{"formula": "Si–N bond cleavage by H3PO4 together with H3O⁺ in the silicon nitride cluster model Si(NH2)2F-N(SiH3)2 in aqueous solution", "case": "extra explicit H2O: 3, etchant: 1 mol/L, preassociated, mechanism: associative", "xc": "PBE0-D3(BJ)/SMD//B3LYP-D4", "remark": "this method missed its lab check; probably overstates the barrier, as another protonated group would leave first; ωB97M-V's Si-N barriers are far below those from measured etch rates", "maximum Gibbs energy rise from the reactants or any minimum to a later transition state at 25 °C [kJ mol⁻¹]": 24.5, "decadic logarithm of the Eyring–Polanyi rate per bond in s⁻¹ at 25 °C with the pre-formed etchant complex at 1 mol dm⁻³": 8.5}
{"formula": "OH-terminated amorphous InGaZnO4 (6.9 OH nm⁻²)", "case": "surface O atom (bonded to H and Ga, and to Zn of the adsorbate; donating an H bond to O; level with the adsorbate-free surface's top heavy atom) beside intact adsorbed ZnEt2, θ = 0.43 nm⁻²", "xc": "r²SCAN ΔSCF on r²SCAN+rVV10 geometries", "remark": "its lab check passed, but had no case like this; one small patch, and a learned potential made the glass; the surface is metastable, as it has a lower form", "EB(O 1s) (adsorbate-free surface E_vac = 0, calibrated to one experimental line) [eV]": 536.72, "O 1s core-level shift with respect to the substrate line [eV]": 2.17, "initial-state O 1s chemical shift referenced to the substrate signal [eV]": 0.85, "O 1s core-level shift from the substrate line (final-state part only) [eV]": 1.32}